First-principles data

AgCuO2 in #12 / RPA@r2SCAN (remark: doubtful: it includes the strain energy of another functional's geometry) / relative energy vs. the Pmmm polymorph -23.25 meV/atom